Simulation summary

The reaction O-H* + InCp → O-In* + CpH (InCp = (cyclopentadienyl)indium) at a full inhibitor layer of (dimethylamino)trimethylsilane (bound by SiMe3(NMe2) + H* → SiC3H9* + C2H7N; 2.5 per nm²) on amorphous HfO2 surface with an OH density of 6.7 nm⁻² (1.19 nm² cell) was studied in optB88-vdW//r2SCAN+rVV10 (remark: not checked against measurements; one patch of a glass that a learned potential made), where its transition-state energy relative to the separated reactants equals 0.32 eV, its ETS − EIS, with the adsorbed state as initial state (IS) equals 1.13 eV, its ΔETS, inhibited minus uninhibited surface, each at its best site equals 0.47 eV, its reaction energy from the separated reactants to the adsorbed products equals -0.62 eV and its reaction energy between isolated reactants and isolated products equals -0.03 eV.